Simulation summary

crystal; symmetry; system; theory; remark; result; measured
quartz (SiO₂); P3₂21; C_Si-S_O, most favourable atomic arrangement for each defect charge; DD-r2SCAN; "its two charges lie on unlike sites or axes; not checked against measurements"; "transition level above valence band (+1/0) 3.81 eV; pressure coefficient of the transition level's height above the valence band (+1/0) -44 meV/GPa; pressure coefficient of the transition level's depth below the conduction band (+1/0) 173 meV/GPa"; -
Aurivillius-phase SrBi2Ta2O9; Cmc21; Ir on Ta's site; DFT-HSE06; "spin-orbit coupling matters here, and is left out; less sure for a partly filled d or f shell; the carriers may be the host's own; a charge may not be stable; the host's gap is unsure"; "transition level above valence band (+4/+1) 0.61 eV; transition level below conduction band (+4/+1) 3.15 eV"; -
HfZrO4; Pc; vacancy of O next to interstitial H, on the O site with 2 Hf + 2 Zr neighbours at a mean 2.19 Å, net spin 0 μB at charge -1 and 1 μB at charge -2, in a metastable form at charge -2; DD-r2SCAN; -; "transition level above valence band (-1/-2) 5.72 eV; transition level below conduction band (-1/-2) 0.61 eV"; -
orthorhombic Si₂CN₄; Aea2; Li_C defect; r2SCAN with HSE06 band edges; "an unsure finite-size correction; the host's gap may be too narrow"; "transition level above valence band (+3/+2) 1.06 eV; transition level below conduction band (+3/+2) 4.71 eV"; -
tetragonal MgZnSe₂; P-4m2; B_Mg defect, alloy with ordered site occupancies; r2SCAN+rVV10 with HSE06 band edges; "a charge may not be stable; the host's gap may be too narrow; this method missed its lab check"; "transition level above valence band (+1/-1) 2.88 eV; transition level below conduction band (+1/-1) 0.07 eV"; -
tetragonal SrTiO₃; I4/mcm; Pt_Ti defect, total magnetic moment 1 μB for q = +1 and 0 μB for q = 0; DFT-HSE06; "depends on the cell's size; the host itself traps this carrier about as well; may include a distortion of the host itself"; "transition level above valence band (+1/0) 0.58 eV; transition level below conduction band (+1/0) 2.77 eV"; -
Se on S's site beside a vacancy of S in the same plane in free-standing monolayer 2H-MoS2; -; -; rev-vdW-DF2; such values missed their lab check; "transition level above valence band (0/-1) 1.59 eV; transition level below conduction band (0/-1) 0.14 eV; transition level relative to the vacuum level (0/-1) -4.57 eV"; -
galena (PbS); -; Au_Pb defect; HSE06 + a hydrogenic model with r2SCAN's band mass; "spin-orbit coupling matters here, and is left out; less sure for a partly filled d or f shell; this method missed its lab check"; "transition level above valence band (0/-1) 0.00 eV; transition level below conduction band (0/-1) 0.80 eV"; -
zincblende CdTe; F-43m; As_Cd defect; DFT-HSE06; "spin-orbit coupling matters here, and is left out; a lower state may be missing; a charge may not be stable"; "transition level above valence band (0/-1) 1.54 eV; transition level below conduction band (0/-1) 0.03 eV"; CdTe (F-43m): defect level above the valence band 90 meV (polycrystal, for As, acceptor, low-temperature photoluminescence)
zincblende InP; F-43m; N_P-V_P, most favourable atomic arrangement for each defect charge; DD-r2SCAN; -; "transition level above valence band (+1/-1) 0.97 eV; pressure coefficient of the transition level's height above the valence band (+1/-1) -49 meV/GPa; pressure coefficient of the transition level's depth below the conduction band (+1/-1) 137 meV/GPa"; -
Ga7AlAs8; F-43m; interstitial Si, an ordered alloy; DD-RSH-CAM; "a lower state may be missing; spin-orbit coupling matters here, and is left out; this method missed its lab check"; "transition level above valence band (+2/0) 1.02 eV; transition level below conduction band (+2/0) 0.69 eV"; -
4H-SiC; P63mc; C on Si's site next to interstitial F, on the hexagonal site of Si, net spin 0 μB at charge +1 and 1 μB at charge 0; HISS; "one charge is never the lowest (negative U); this method missed its lab check"; "transition level above valence band (+1/0) 2.09 eV; transition level below conduction band (+1/0) 1.59 eV"; -